Calculated properties

derived from the RPA on formation and cohesion (on PBEsol's orbitals) run on orthorhombic perovskite ZrSrO3 [Pnma, No. 62] finished: formation energy per oxygen atom in the random phase approximation = -5.89 eV
derived from the RPA on formation and cohesion (on PBEsol's orbitals) run on La2MgTiO6 [P21/c] finished: formation energy per oxygen atom in the random phase approximation = -5.78 eV
derived from the RPA on formation and cohesion (on PBEsol's orbitals) run on Ba2YNbO6 [Fm-3m] finished: formation energy per oxygen atom in the random phase approximation = -5.57 eV
derived from the RPA on formation and cohesion (on PBEsol's orbitals) run on Ba2SrV2O8 [R3m] finished: formation energy per oxygen atom in the random phase approximation = -4.88 eV
derived from the RPA on formation and cohesion (on PBEsol's orbitals) run on cubic perovskite ZrBaO3 finished: formation energy per oxygen atom in the random phase approximation = -5.91 eV
derived from the RPA on formation and cohesion (on PBEsol's orbitals) run on 9R perovskite BaSiO3 finished: formation energy per oxygen atom in the random phase approximation = -4.99 eV
derived from the RPA on formation and cohesion (on PBEsol's orbitals) run on ZrCaGeO5 [P-1, No. 2] finished: formation energy per oxygen atom in the random phase approximation = -4.70 eV
derived from the RPA on formation and cohesion (on PBEsol's orbitals) run on GaY3O6 [Cmc2_1, No. 36] finished: formation energy per oxygen atom in the random phase approximation = -5.75 eV
derived from the RPA on formation and cohesion (on PBEsol's orbitals) run on orthorhombic YLaO3 [Pnma, No. 62] finished: formation energy per oxygen atom in the random phase approximation = -6.17 eV
derived from the RPA on formation and cohesion (on PBEsol's orbitals) run on GaY2LaO6 [Cmc2_1, No. 36] finished: formation energy per oxygen atom in the random phase approximation = -5.63 eV